Compound & Case & Theory & Remark & Result \\
\hline
gaseous SnCl4(SMe2)⁻ & doublet, anion of: tetrachloro(dimethyl sulfide)tin & ωB97X-D3(BJ) & - & highest Hirshfeld spin population on one Cl atom 0.19; Hirshfeld spin population on the dimethyl sulfide ligand 0.07 \\
amorphous 1:4:1 indium-gallium-zinc oxide & O atom (neighbours Ga at 1.87 Å (which has 5 O), Ga at 1.93 Å (4 O), In at 2.15 Å (6 O); 2.85 Å from the defect) at an O vacancy (charge +1; the missing O was bonded to 1 In, 2 Ga and 1 Zn; nearest metals Ga at 1.8 Å, In at 2.3 Å, Zn at 2.7 Å, Ga at 2.8 Å and Zn at 3.2 Å) & LAK on r2SCAN geometries & not checked against measurements; a learned potential made the glass; this form is never the stable one in HSE06 & isotropic ¹⁷O hyperfine coupling -76.5 MHz; principal ¹⁷O hyperfine value (smallest in size) -67.6 MHz; principal ¹⁷O hyperfine value (middle in size) -68.2 MHz; principal ¹⁷O hyperfine value (largest in size) -93.8 MHz \\
(01-12) surface of InF3 & reaction In* + 3 F* + 2 PMe3(g) → In vacancy + InF3(PMe3)2(g) at a top In atom (originally bonded to 6 F), 1.17 nm² cell & ωB97M-V//r2SCAN+rVV10 & not checked against measurements & overall reaction energy per atom removed 2.24 eV \\
alpha-quartz SiO2 & bismuth dopant on a silicon site, net spin 0 μB at charge +1 and 1 μB at charge 0 & r2SCAN & such values missed their lab check & relaxation energy (charge +1, from the geometry of charge 0) 1.13 eV; Huang Rhys factor (charge +1, from the geometry of charge 0) 50; effective phonon energy (charge +1, along the +1/0 configuration coordinate) 17 meV; relaxation energy (charge 0, from the geometry of charge +1) 1.12 eV; Huang Rhys factor (charge 0, from the geometry of charge +1) 43; effective phonon energy (charge 0, along the +1/0 configuration coordinate) 20 meV \\